Calculated properties

bare Mo(110) against amorphous HfO2 having 6.7 F·nm⁻², initial uptake of MoCl5 with no inhibitor, P_prec = 10 Pa by transition-state theory on rev-vdW-DF2//r2SCAN+rVV10 (no better than guessing on published processes) (remark: this method missed its lab check on sticking probabilities; first steps on ideal surfaces, not a film's selectivity; one patch of a glass that a learned potential made; the limits are for a further step that takes 1 s or no time; the slab has a lower form; this approach missed its lab check on selectivity; uptake on Mo(110) may be too high; uptake on fluorinated HfO2 may be too low) => lower limit of log10 of the uptake rate on Mo(110) over that on fluorinated HfO2 at 250 °C 0.0, lower limit of log10 of the uptake rate on Mo(110) over that on fluorinated HfO2 at 400 °C 0.0, lower limit of log10 of the uptake rate on Mo(110) over that on fluorinated HfO2 at 550 °C 0.0, maximum estimated log10 of the Mo(110) to fluorinated HfO2 uptake-rate ratio at 250 °C 2.1, maximum estimated log10 of the Mo(110) to fluorinated HfO2 uptake-rate ratio at 400 °C 5.5, maximum estimated log10 of the Mo(110) to fluorinated HfO2 uptake-rate ratio at 550 °C 7.6